We ran ωB97M-V//ωB97X-D3(BJ) on the gas-phase dissociative electron attachment e⁻ + ZrF4(AsH3) → ZrF3(AsH3) + F⁻ (remark: not checked against measurements) and found that its thermochemical threshold energy at 0 K is 3.40 eV.
We ran HSE06 on r2SCAN geometries on an O atom (bonded to 1 In, 2 Ga and 1 Zn; 3.50 Å from the defect) at interstitial H (charge -1; as a hydroxyl; nearest metals Ga at 2.3 Å, Zn at 2.5 Å, Zn at 2.6 Å, In at 3.0 Å and Zn at 3.1 Å) in amorphous InGaZnO$_4$ generated with a cooling rate of 3 K/ps (remark: such values missed their lab check; a learned potential made the glass; it may ionize in a larger cell; metals trap two of the electrons, and in HSE06 such forms are almost never as stable as charge +1; the sign means little, as η is near 1) and found that its quadrupole coupling C_Q of ¹⁷O is -3.93 MHz.